We ran SOGGA on LaTi2Ge4 (I4/mmm) and found that its N(E) within ~0.2 eV of E_F is 0.452 states/eV per atom.
When AgHg2InSe3S (Cm) is calculated with GGA-PBEsol, the formation energy per atom is -0.30 eV per atom.
We ran LDA on KRbAl₂O₄ (I4̄) and found that its orientationally averaged electronic relative permittivity ε_r,∞ is 2.821, its static refractive index n(0) averaged over directions is 1.679 and its birefringence (n_e − n_o) is -0.008.
When Cs2Ag2TiSe4 (C222) is calculated with DD-r2SCANH+SOC, the calculated direct band gap is 3.302 eV.
We ran GGA-PBEsol on Cs₂NaRhF₆ (Fm3̄m) (+4.5% (001) biaxial strain, out-of-plane dimension fixed) (remark: without LO-TO splitting) and found that its highest phonon wavenumber at q = 0 (without LO–TO splitting) is 489 cm⁻¹.
When MnAs2 (Pnnm) is calculated with HSE (remark: doubtful: the cell isn't fully relaxed), the magnetic moment is 0.99 μB/atom.
When MoNiSi₂ (P4/nmm) is calculated with PET-OMAD-S (machine-learned potential) (remark: without LO-TO splitting), the highest phonon wavenumber at q = 0 (without LO–TO splitting) is 447 cm⁻¹.
We ran MACE-MPA-0 (machine-learned potential) on Eu₂PdPtGe₆ (Amm2) and found that its formation energy per atom is -0.63 eV per atom.
When LiYS₂ (I4₁/amd) is calculated with LDA, the wavenumber of the lowest-lying optical phonon at the Brillouin zone centre (negative if imaginary) is 107.7 cm⁻¹.
We ran optB86b-vdW on Ga₃B₂P₅ (R3m) (fixed Ga₃B₂As₅ cell) and found that its calculated direct band gap is 0.626 eV.
When GaSb₃As₄ (P3̄m1) (fixed GaAl₃As₄ cell) is calculated with GGA-PBEsol, the N(E) within ~0.2 eV of E_F is 0.393 states/eV per atom.
When TiZr₃Nb₂N₆ (P6̄m2) is calculated with r²SCAN, the formation energy per atom is -1.65 eV per atom.
We ran r²SCAN on W₂Ru (P4/mmm) and found that its N(E) within ~0.2 eV of E_F is 1.119 states/eV per atom, its orientationally averaged unscreened plasma frequency is 5.284 eV, its free-carrier plasma energy in the ab plane is 5.324 eV, its Drude plasma energy ħω_p along the c axis is 5.203 eV, its direction-averaged ρλ is 7.306 10⁻¹⁶ Ω m² and its in-plane ρλ product is 6.806 10⁻¹⁶ Ω m².
We ran GGA-PBEsol on CoBi₂O₆ (P3̄1m) (ε_[0001] = +0.8%, uniaxial) (remark: doubtful: the cells may be in different spin or electronic states, so their differences needn't come from the stated change) and found that its wavenumber of the lowest-lying optical phonon at the Brillouin zone centre (negative if imaginary) is -175.9 cm⁻¹.
We ran GGA-PBEsol on double perovskite tricalcium tungstate (+2.4% (100) biaxial strain, out-of-plane dimension fixed) and found that its wavenumber of the lowest-lying optical phonon at the Brillouin zone centre (negative if imaginary) is 58.20 cm⁻¹.
We ran PBEsol+D3(BJ) on Zn₄S₂SeTe (P4̄m2) and found that its calculated direct band gap is 0.991 eV.